Simulation summary

r2SCAN with HSE06's shift gives amorphous Ge25As14Se55Te6 (remark: a learned potential made the glass) a refractive index at 1550 nm of 2.835. r2SCAN with HSE06's shift predicts that amorphous As47Se31Te17S5 (remark: a learned potential made the glass) has a refractive index at 1550 nm of 3.207. r2SCAN with HSE06's shift gives amorphous Ge₄₁As₂₆Te₁₃Se₂₀ (remark: a learned potential made the glass) a refractive index at 1550 nm of 4.111. r2SCAN with HSE06's shift gives amorphous As₃₁Te₁₀Se₅₉ (remark: a learned potential made the glass) a refractive index at 1550 nm of 2.986. r2SCAN with HSE06's shift gives amorphous Ge31Te38S31 (remark: a learned potential made the glass) a refractive index at 1550 nm of 3.157. r2SCAN with HSE06's shift predicts that amorphous Ge₃₆Se₂₀S₄₄ (remark: a learned potential made the glass) has a refractive index at 1550 nm of 2.284. r2SCAN with HSE06's shift predicts that amorphous Si₁₂As₂₉Se₅₉ (remark: a learned potential made the glass) has a refractive index at 1550 nm of 2.537. r2SCAN with HSE06's shift gives amorphous Ge22Te59Se19 (remark: a learned potential made the glass) a refractive index at 1550 nm of 3.749. r2SCAN with HSE06's shift predicts that amorphous Ge₃₈Sb₂₇Te₃₅ (remark: a learned potential made the glass) has a refractive index at 1550 nm of 5.328. r2SCAN with HSE06's shift gives amorphous As₃₅Sb₃₁Te₁₃Se₂₁ (remark: a learned potential made the glass) a refractive index at 1550 nm of 4.556. r2SCAN with HSE06's shift predicts that amorphous Ge₁₀Te₄₈Se₄₂ (remark: a learned potential made the glass) has a refractive index at 1550 nm of 3.587. r2SCAN with HSE06's shift predicts that amorphous Ge₂₇Te₅₆Se₁₇ (remark: a learned potential made the glass) has a refractive index at 1550 nm of 3.821. r2SCAN with HSE06's shift gives amorphous Ge7Se93 (remark: a learned potential made the glass) a refractive index at 1550 nm of 2.561. r2SCAN with HSE06's shift gives amorphous Ge₄₀Sb₂₀Te₄₀ (remark: a learned potential made the glass) a refractive index at 1550 nm of 5.048. r2SCAN with HSE06's shift gives amorphous Ge₂₇Sb₃₄Se₃₉ (remark: a learned potential made the glass) a refractive index at 1550 nm of 4.359. r2SCAN with HSE06's shift gives amorphous Ge20Te80 (remark: a learned potential made the glass) a refractive index at 1550 nm of 4.478. r2SCAN with HSE06's shift predicts that amorphous Ge₁₁As₁₃Se₇₆ (remark: a learned potential made the glass) has a refractive index at 1550 nm of 2.590. r2SCAN with HSE06's shift gives amorphous Ge₃₆Sb₂₇Te₃₇ (remark: a learned potential made the glass) a refractive index at 1550 nm of 5.202. r2SCAN with HSE06's shift predicts that amorphous Sb₄₀Te₁₅S₄₅ (remark: a learned potential made the glass) has a refractive index at 1550 nm of 3.377. r2SCAN with HSE06's shift predicts that amorphous Sb₄₆S₅₄ (remark: a learned potential made the glass) has a refractive index at 1550 nm of 3.019. r2SCAN with HSE06's shift predicts that amorphous Ge₈Sb₂₅Te₄₀S₂₇ (remark: a learned potential made the glass) has a refractive index at 1550 nm of 3.714. r2SCAN with HSE06's shift predicts that amorphous As₄₀Te₂₉Se₃₁ (remark: a learned potential made the glass) has a refractive index at 1550 nm of 3.663. r2SCAN with HSE06's shift predicts that amorphous Ge₂₆Te₁₈Se₅₆ (remark: a learned potential made the glass) has a refractive index at 1550 nm of 2.768. r2SCAN with HSE06's shift gives amorphous Sb5Te69Se26 (remark: a learned potential made the glass) a refractive index at 1550 nm of 4.535.